Crystal & System & Method & Remark & Calculated E$_g$ [eV] \\
\hline
rutile TiO$_2$ codoped with 1 Al_Ti and 1 Cl_O per 16 f.u. & lowest in energy of the arrangements tried, relaxed to σ$_{ij}$ = 0, Cm space group & DD-PBE0 on r2SCAN+rVV10 geometries & not checked against measurements; the rutile cell can't hold a distortion that may lower it & 3.2 \\